{"formula": "bare Ta(110) surface", "case": "reaction SiH3(NiPr2) → SiH3* + NiPr2* (dissociative adsorption), cell cross-section 1.23 nm² parallel to the surface", "xc": "transition-state theory on RPBE//r²SCAN+rVV10", "remark": "r2SCAN+rVV10 missed its lab check on barriers; a barrierless path may exist; a lower path may exist", "log10 of the rate constant in s⁻¹ from the adsorbed state at 100 °C": 10.5, "log10 of the rate constant in s⁻¹ from the adsorbed state at 200 °C": 11.0, "log10 of the rate constant in s⁻¹ from the adsorbed state at 300 °C": 11.4, "log10 of the rate constant in s⁻¹ from the adsorbed state at 400 °C": 11.6}
{"formula": "otherwise unpassivated Si(001)-(2×1)", "case": "reaction SiHCl2* → SiHCl* + Cl* (decomposition of an adsorbed fragment; the group's Cl moves to a surface Si atom that is bonded to its site, and its Si atom bonds to a surface Si atom that is bonded to its site) at neighbouring atoms of two dimers in one row (Si-SiHCl2 and Si-H), cell cross-section 2.36 nm² parallel to the surface", "xc": "transition-state theory on rev-vdW-DF2//r²SCAN+rVV10", "remark": "r2SCAN+rVV10 missed its lab check on barriers; the reference surface isn't in its lowest form; the reference surface relaxed to a lower form", "log10 of k in 1/s for the activated step at a temperature of 400 °C": 7.2, "log10 of k in 1/s for the activated step at a temperature of 600 °C": 8.5, "log10 of k in 1/s for the activated step at a temperature of 800 °C": 9.3, "log10 of k in 1/s for the activated step at a temperature of 1000 °C": 9.9}
{"formula": "Cl-treated α-Al2O3(0001) with 5.1 terminal Cl and 5.1 μ-OH per nm²", "case": "reaction O-H* + Zr(NMe2)4 → O-Zr(NMe2)3* + HNMe2 (first ligand exchange), cell cross-section 1.37 nm² parallel to the surface", "xc": "transition-state theory on ωB97M-V//r²SCAN+rVV10", "remark": "r2SCAN+rVV10 missed its lab check on barriers; a higher saddle may lie on the way; a lower path may exist", "log₁₀ of the first-order rate constant for crossing the barrier from an intermediate, in s⁻¹, at 100 °C": -33.9, "log₁₀ of the first-order rate constant for crossing the barrier from an intermediate, in s⁻¹, at 200 °C": -24.0, "log₁₀ of the first-order rate constant for crossing the barrier from an intermediate, in s⁻¹, at 300 °C": -17.6, "log₁₀ of the first-order rate constant for crossing the barrier from an intermediate, in s⁻¹, at 400 °C": -13.0}
{"formula": "Ge(100)-(2×1) surface with one OH and one H per dimer (all OH on the same side of the dimer row)", "case": "etch step (*Ge)2(*GeH)Ge(OH) + HBr(g) → (*Ge)2(*GeH)GeBr + H2O(g) (HBr replacing OH), at the Ge (initially O 1.80 Å, Ge 2.44/2.45/2.52 Å) where the 1.80 Å bond breaks, 1.28 nm² cell area", "xc": "transition-state theory on HSE06-D3(BJ)//r²SCAN+rVV10 with a ωB97M-V cluster correction", "remark": "r2SCAN+rVV10 missed its lab check on barriers; a higher saddle may lie on the way; a proton is already shared or passed in the adsorbed state; the saddle covers only a later part of the step", "log10 of the rate constant in s⁻¹ for reaction from the adsorbed state at 25 °C": 8.2, "log10 of the rate constant in s⁻¹ for reaction from the adsorbed state at 250 °C": 10.2, "log10 of the rate constant in s⁻¹ for reaction from the adsorbed state at 600 °C": 11.3}
{"formula": "clean β2(2×4) reconstruction of InAs(001)", "case": "reaction PH2C(CH3)3(g) → PHC(CH3)3* + H* (dissociative adsorption) at the two atoms of one dimer (bare As and bare As), top-layer dimer, 2.96 nm² cell", "xc": "transition-state theory on r²SCAN+rVV10", "remark": "this method missed its lab check on barriers; the adsorbed state is at another site", "log10 of the rate constant in s⁻¹ from the adsorbed state at 400 °C": 0.5, "log10 of the rate constant in s⁻¹ from the adsorbed state at 550 °C": 2.8, "log10 of the rate constant in s⁻¹ from the adsorbed state at 700 °C": 4.4}
{"formula": "α-cristobalite SiO2(101) surface with a single-silanol density of 4.9 nm⁻²", "case": "reaction O-Cr(C5H5)* + H2O → O-Cr(OH)* + CpH (co-reactant's ligand exchange; following O-H* + CrCp2 → O-Cr(C5H5)* + CpH; the grafted Cr is bonded to one O and one OH of the surface), cell cross-section 1.63 nm² parallel to the surface", "xc": "transition-state theory on RPBE//r²SCAN+rVV10", "remark": "r2SCAN+rVV10 missed its lab check on barriers; a lower path may exist", "log10 of the rate constant in s⁻¹ from the adsorbed state at 300 °C": 1.9, "log10 of the rate constant in s⁻¹ from the adsorbed state at 400 °C": 3.3}
{"formula": "otherwise uncovered Si0.5Ge0.5(001)-2×1, commensurate with the silicon lattice at −2.0% strain", "case": "reaction In(CH3)2* → InCH3* + CH3* (decomposition of an adsorbed fragment; the group's CH3 moves to a surface Si atom that is three or more bonds from its site, and its In atom bonds to a surface Si atom that is two bonds from its site) at the two atoms of one dimer (Si-In(CH3)2 and Si-CH3), cell cross-section 2.36 nm² parallel to the surface", "xc": "transition-state theory on rev-vdW-DF2//r²SCAN+rVV10", "remark": "r2SCAN+rVV10 missed its lab check on barriers; a state with two lone dangling bonds may have a lower, spin-polarized form; one random arrangement of the alloy", "log10(k/s⁻¹) from the start of the reaction path at 400 °C": 11.5, "log10(k/s⁻¹) from the start of the reaction path at 600 °C": 11.8, "log10(k/s⁻¹) from the start of the reaction path at 800 °C": 11.9, "log10(k/s⁻¹) from the start of the reaction path at 1000 °C": 12.0}
{"formula": "bare monoclinic ZrO2(-111)", "case": "reaction TiCl3* → TiCl2* + Cl* (further dissociation; following TiCl4 → TiCl3* + Cl*; the grafted Ti is bonded to two O of the surface), cell cross-section 1.33 nm² parallel to the surface", "xc": "transition-state theory on r²SCAN+rVV10", "remark": "not checked against measurements", "log10 of k in 1/s for the activated step at a temperature of 100 °C": 11.5, "log10 of k in 1/s for the activated step at a temperature of 200 °C": 11.7, "log10 of k in 1/s for the activated step at a temperature of 300 °C": 11.8, "log10 of k in 1/s for the activated step at a temperature of 400 °C": 11.9}
{"formula": "NH2/NH-terminated β-Si3N4(0001) (6.0 and 6.0 nm⁻², respectively)", "case": "reaction N-H* + SiMe(OMe)3 → N-SiMe(OMe)2* + MeOH (first ligand exchange), calculated in a cell of 1.50 square nanometers", "xc": "transition-state theory on r²SCAN+rVV10", "remark": "this method missed its lab check on barriers; a higher saddle may lie on the way", "log10 of the rate constant (s⁻¹) for reaction from the adsorbed state at 100 °C": -2.1, "log10 of the rate constant (s⁻¹) for reaction from the adsorbed state at 200 °C": 0.8, "log10 of the rate constant (s⁻¹) for reaction from the adsorbed state at 300 °C": 2.6, "log10 of the rate constant (s⁻¹) for reaction from the adsorbed state at 400 °C": 4.0}
{"formula": "bare monoclinic HfO2(-111)", "case": "reaction NH3 → NH2* + H* (dissociative adsorption), calculated in a cell of 1.31 square nanometers", "xc": "transition-state theory on HSE06-D3(BJ)//r²SCAN+rVV10", "remark": "r2SCAN+rVV10 missed its lab check on barriers", "log10 of the rate constant (s⁻¹) for reaction from the adsorbed state at 100 °C": 4.8, "log10 of the rate constant (s⁻¹) for reaction from the adsorbed state at 200 °C": 6.3, "log10 of the rate constant (s⁻¹) for reaction from the adsorbed state at 300 °C": 7.3, "log10 of the rate constant (s⁻¹) for reaction from the adsorbed state at 400 °C": 8.1}
{"formula": "hydroxylated hexagonal La2O3(0001), with 10.0 OH per nm²", "case": "reaction O-Ta(NMe2)4* + H2O → O-Ta(NMe2)3(OH)* + HNMe2 (co-reactant's ligand exchange; following O-H* + Ta(NMe2)5 → O-Ta(NMe2)4* + HNMe2; the grafted Ta is bonded to one O of the surface), 1.20 nm² cell", "xc": "transition-state theory on ωB97M-V//r²SCAN+rVV10", "remark": "r2SCAN+rVV10 missed its lab check on barriers; a higher saddle may lie on the way; the barrier may be largely the molecule's release from another site", "log10 of the rate constant in s⁻¹ from the adsorbed state at 300 °C": 6.1, "log10 of the rate constant in s⁻¹ from the adsorbed state at 400 °C": 7.1}
{"formula": "LaF3(0001) facet", "case": "ligand transfer F* + BBr3 → Br* + BFBr2, which hands Br to a top La atom (originally bonded to 9 F), simulation cell with a 1.33 nm² cross-section parallel to the surface", "xc": "transition-state theory on ωB97M-V//r²SCAN+rVV10", "remark": "r2SCAN+rVV10 missed its lab check on barriers; a lower path may exist", "log10 of the rate constant (s⁻¹) from the adsorbed state at 150 °C": 4.5, "log10 of the rate constant (s⁻¹) from the adsorbed state at 250 °C": 6.1, "log10 of the rate constant (s⁻¹) from the adsorbed state at 350 °C": 7.2}
{"formula": "otherwise clean AlN(10-10) surface", "case": "reaction In(CH3)2* → InCH3* + CH3* (decomposition of an adsorbed fragment; the group's CH3 moves to a surface Al atom that is three or more bonds from its site, and its In atom bonds to a surface N atom that is two bonds from its site) at two bonded surface atoms (Al-H and N-In(CH3)2), calculated in a cell of 1.23 square nanometers", "xc": "transition-state theory on RPBE//r²SCAN+rVV10", "remark": "r2SCAN+rVV10 missed its lab check on barriers; the saddle may be that of another motion", "decimal log of the per-second rate constant for surmounting the reaction barrier at 1600 °C": 12.6}
{"formula": "hydroxylated bixbyite Y2O3(111) at a bridging-OH density of 3.1 nm⁻²", "case": "reaction OH* + MeOH → OMe* + H2O (surface group's replacement), calculated in a cell of 1.94 square nanometers", "xc": "transition-state theory on RPBE//r²SCAN+rVV10", "remark": "not checked against measurements; the product isn't quite the equation's; the products lie above the transition state", "log10 of the rate constant (s⁻¹) for reaction from the adsorbed state at 100 °C": 8.5, "log10 of the rate constant (s⁻¹) for reaction from the adsorbed state at 200 °C": 9.4, "log10 of the rate constant (s⁻¹) for reaction from the adsorbed state at 300 °C": 10.0, "log10 of the rate constant (s⁻¹) for reaction from the adsorbed state at 400 °C": 10.4}
{"formula": "NiO (100) surface, no adsorbates", "case": "ligand transfer O* + SF4 → O-SF3* + F*, which hands F to a top Ni atom (originally bonded to 5 O), simulation cell with a 1.38 nm² cross-section parallel to the surface", "xc": "transition-state theory on r²SCAN+rVV10", "remark": "not checked against measurements; a lower path may exist", "log10 of the rate constant (s⁻¹) from the adsorbed state at 150 °C": 6.2, "log10 of the rate constant (s⁻¹) from the adsorbed state at 250 °C": 7.4, "log10 of the rate constant (s⁻¹) from the adsorbed state at 350 °C": 8.3}
{"formula": "hydroxylated anatase TiO2(001), with 4.7 terminal OH per nm²", "case": "reaction O-H* + O-TiI3* → (O)2TiI2* + HI (later ligand exchange; following O-H* + TiI4 → O-TiI3* + HI; the grafted Ti is bonded to one O and one OH of the surface), 1.28 nm² cell", "xc": "transition-state theory on HSE06-D3(BJ)//r²SCAN+rVV10", "remark": "r2SCAN+rVV10 missed its lab check on barriers", "log10 of k in 1/s for the activated step at a temperature of 100 °C": 8.0, "log10 of k in 1/s for the activated step at a temperature of 200 °C": 8.8, "log10 of k in 1/s for the activated step at a temperature of 300 °C": 9.4, "log10 of k in 1/s for the activated step at a temperature of 400 °C": 9.8}